{"formula": "calcium tin oxide (Ca3Sn2O7)", "sg": "Cmc2_1", "case": "at T = 600 K", "xc": "r2SCAN meta-GGA", "50% thermal conductivity accumulation frequency at 100 nm grain size [cm-1]": 70, "90% thermal conductivity accumulation frequency at 100 nm grain size [cm-1]": 297}
{"formula": "lanthanum platinum oxide (La2PtO4)", "sg": "Cmce", "case": "at T = 300 K", "xc": "r2SCAN meta-GGA", "50% thermal conductivity accumulation frequency at 100 nm grain size [cm-1]": 79, "90% thermal conductivity accumulation frequency at 100 nm grain size [cm-1]": 340}
{"formula": "azurite (Cu3(CO3)2(OH)2)", "case": "at T = 300 K", "xc": "r2SCAN meta-GGA", "50% thermal conductivity accumulation frequency at 100 nm grain size [cm-1]": 57, "90% thermal conductivity accumulation frequency at 100 nm grain size [cm-1]": 149}
{"formula": "Ba2OTe", "sg": "Cmcm", "case": "at T = 300 K", "xc": "r2SCAN+rVV10", "50% thermal conductivity accumulation frequency at 100 nm grain size [cm-1]": 57, "90% thermal conductivity accumulation frequency at 100 nm grain size [cm-1]": 259}
{"formula": "Zn3FeCr8S16", "sg": "R3m", "case": "at 600 K", "xc": "r2SCAN meta-GGA", "50% thermal conductivity accumulation frequency at 100 nm grain size [cm-1]": 71, "90% thermal conductivity accumulation frequency at 100 nm grain size [cm-1]": 166}
{"formula": "PtGe2Te2S2", "sg": "C2/m", "case": "at T = 600 K", "xc": "r2SCAN+rVV10", "50% thermal conductivity accumulation frequency at 100 nm grain size [cm-1]": 55, "90% thermal conductivity accumulation frequency at 100 nm grain size [cm-1]": 128}
{"formula": "Sr2Ga2O5", "sg": "Pbca", "case": "at 600 K", "xc": "r2SCAN meta-GGA", "50% thermal conductivity accumulation frequency at 100 nm grain size [cm-1]": 46, "90% thermal conductivity accumulation frequency at 100 nm grain size [cm-1]": 181}
{"formula": "lanthanum nickel oxide (La2Ni2O5)", "sg": "P4_2/m", "case": "at T = 300 K", "xc": "r2SCAN+U", "50% thermal conductivity accumulation frequency at 100 nm grain size [cm-1]": 89, "90% thermal conductivity accumulation frequency at 100 nm grain size [cm-1]": 318}
{"formula": "barium aluminum phosphide (BaAl2P2)", "sg": "P2_1/c", "case": "at T = 300 K", "xc": "r2SCAN meta-GGA", "50% thermal conductivity accumulation frequency at 100 nm grain size [cm-1]": 47, "90% thermal conductivity accumulation frequency at 100 nm grain size [cm-1]": 188}
{"formula": "KSrVO4", "sg": "P212121", "case": "at 300 K", "xc": "r2SCAN meta-GGA", "50% thermal conductivity accumulation frequency at 100 nm grain size [cm-1]": 61, "90% thermal conductivity accumulation frequency at 100 nm grain size [cm-1]": 206}
{"formula": "silver magnesium gallium telluride (AgMg2GaTe4)", "sg": "I-42m", "case": "at T = 300 K", "xc": "r2SCAN+rVV10", "50% thermal conductivity accumulation frequency at 100 nm grain size [cm-1]": 34, "90% thermal conductivity accumulation frequency at 100 nm grain size [cm-1]": 86}
{"formula": "magnesium cadmium tin arsenide (MgCdSn2As4)", "sg": "I-4", "case": "at T = 600 K", "xc": "r2SCAN+rVV10", "50% thermal conductivity accumulation frequency at 100 nm grain size [cm-1]": 40, "90% thermal conductivity accumulation frequency at 100 nm grain size [cm-1]": 100}
{"formula": "Ca4As2S", "sg": "I-42d", "case": "at T = 600 K", "xc": "r2SCAN meta-GGA", "50% thermal conductivity accumulation frequency at 100 nm grain size [cm-1]": 66, "90% thermal conductivity accumulation frequency at 100 nm grain size [cm-1]": 183}
{"formula": "barium copper zirconium sulfide (Ba2Cu2ZrS5)", "sg": "C2/m", "case": "at T = 300 K", "xc": "r2SCAN meta-GGA", "50% thermal conductivity accumulation frequency at 100 nm grain size [cm-1]": 59, "90% thermal conductivity accumulation frequency at 100 nm grain size [cm-1]": 125}
{"formula": "In3Al5O12", "sg": "Ia-3d", "case": "at 600 K", "xc": "r2SCAN meta-GGA", "50% thermal conductivity accumulation frequency at 100 nm grain size [cm-1]": 62, "90% thermal conductivity accumulation frequency at 100 nm grain size [cm-1]": 428}
{"formula": "calcium titanium nitride (Ca4TiN4)", "sg": "P-1", "case": "at T = 600 K", "xc": "r2SCAN meta-GGA", "50% thermal conductivity accumulation frequency at 100 nm grain size [cm-1]": 85, "90% thermal conductivity accumulation frequency at 100 nm grain size [cm-1]": 283}